Calculated properties

We ran a mean-field microkinetic model on r²SCAN+rVV10//rev-vdW-DF2 (worse than guessing on published processes) on CoSi2 thermal ALD (Co(Me-amd)2/purge/Si2H6/purge) on CoSi2(110) with mixed Co/Si termination (doses: 10 Pa for 2 s then 100 Pa for 10 s, with 5 s purges, Me-amd: N,N'-dimethylacetamidinate) (remark: this model missed its lab check; the model has no sink for the precursor's carbon, so any that stays limits growth; the precursor may be bound too weakly, as this method favours another spin; no growth of CoSi2, with solid C favoured; that may be false, as this functional puts deposition too far uphill) and found that its net number of Co atoms deposited per unit area per cycle at 200 °C is 0.00 atoms/nm², its net number of Si atoms deposited per unit area per cycle at 200 °C is 0.00 atoms/nm², its net number of Co atoms deposited per unit area per cycle at 300 °C is 0.00 atoms/nm² and its net number of Si atoms deposited per unit area per cycle at 300 °C is 0.00 atoms/nm².
We ran a mean-field microkinetic model on optB88-vdW//rev-vdW-DF2 (worse than guessing on published processes) on thermal ALD of Co on Co(0001) from Co(acac)2, then Si2H6 (doses: 10 Pa for 2 s then 100 Pa for 10 s, with 5 s purges, acac: acetylacetonate) (remark: this model missed its lab check; the model has no sink for the precursor's carbon, so any that stays limits growth; saturation is unsure, as dense layers rebuild the surface; no growth of Co, with solid C favoured; that may be false, as this functional puts deposition too far uphill) and found that its net number of Co atoms deposited per unit area per cycle at 200 °C is 0.00 atoms/nm², its net number of Co atoms deposited per unit area per cycle at 300 °C is 0.00 atoms/nm² and its net number of Co atoms deposited per unit area per cycle at 400 °C is 0.00 atoms/nm².